Calculated properties

| compound | system | functional | remark | per-molecule reaction energy ΔE_r (from the uncoated surface and gaseous reactant, ΔE_r < 0 favorable) [eV] |
|---|---|---|---|---|
| clean Pt(111) single-crystal surface | ordered monolayer of the phosphonic acid C12H24F3O3P (R-PO(OH)2 → RPO3H* + ½ H2, R = 12,12,12-trifluorododecyl), 3.75 molecules per nm², 1 per cell | optB88-vdW on rev-vdW-DF2 geometries | not checked against measurements | -2.34 |